AlZn$_2$Zr (space group P4/mmm) | DFT-r2SCAN | computed energy band gap 0.0 eV
FeMg$_2$O$_4$ (space group Fd-3m) | DFT-HSE06 | computed energy band gap 0.0 eV
KNa2AsO4 (space group I-42m) | DFT-HSE06 | computed energy band gap 5.5 eV
Fe$_3$La$_2$CaO$_9$ (space group Pnma) | DFT-HSE06 | computed energy band gap 0.8 eV
Rb5Li6B11O22 (space group C2) | DFT-HSE06 | computed energy band gap 6.1 eV
Ga$_9$Fe$_4$La$_{11}$ (space group Cmmm) | DFT-r2SCAN | computed energy band gap 0.0 eV
In$_2$MgLa$_4$ (space group R-3m) | DFT-r2SCAN | computed energy band gap 0.0 eV
FeMnSb$_6$ (space group C2/m) | DFT-HSE06 | computed energy band gap 0.0 eV
Pt$_4$RhLa (space group Cmmm) | DFT-r2SCAN | computed energy band gap 0.0 eV
Cr$_6$WV$_5$ (space group Cmmm) | DFT-r2SCAN | computed energy band gap 0.0 eV
Sc$_2$P$_3$N$_7$ (space group P-42$_1$m) | GW (G0W0@r2SCAN) | computed energy band gap 4.8 eV
AlLiCsSb$_2$ (space group C2/m) | DFT-HSE06 | computed energy band gap 0.0 eV